DFT results

[r²SCAN] c-BP: density = 2.97 g/cm3, decomposition energy (negative if stable) = -294 meV/atom, cohesive energy per atom = 5.27 eV atom⁻¹; vs experiment: density = 2.97 g/cm³ (cubic, theoretical density), cohesive energy = 5.2 eV per atom (zincblende)
[Boltzmann equation in r2SCAN] MgCdSeS [Pna21], temperature: 300: r2SCAN BTE lattice thermal conductivity at 300 K, averaged over x, y and z = 5.24 W/m·K, 300 K lattice thermal conductivity (LTC) in the lowest-κ direction from r2SCAN Boltzmann transport calculations = 5.04 W/m·K, κL anisotropy (max/min) at 300 K from the r²SCAN phonon BTE = 1.11, mean fractional phonon linewidth at T = 300 K from r²SCAN Boltzmann transport calculations = 1.32 %, relative coherence contribution to the lattice thermal conductivity at 300 K (BTE, r2SCAN) = 1.77 %
[r²SCAN] Cu2CdSnTe3S [Cm]: formation enthalpy = -0.32 eV atom⁻¹
[r²SCAN] Ba2ZnSe3 [Pnma]: shear modulus = 23 GPa, Young's modulus (Y) = 57 GPa
[HSE] Cu2ZnSnS4 [I-4]: calculated direct band gap = 1.43 eV, calculated band gap including spin-orbit coupling = 1.43 eV, density = 4.51 g/cm3, decomposition energy (negative if stable) = -19 meV/atom; vs experiment: density = 4.404 g/cm³ (single crystal)
[r2SCANh] BiTaO4 [Pnna]: formation enthalpy = -2.42 eV atom⁻¹
[r²SCAN] W3B [Cmcm]: formation enthalpy = -0.12 eV atom⁻¹
[r²SCAN] Zn3InAlO6 [R3m]: calculated direct band gap = 1.87 eV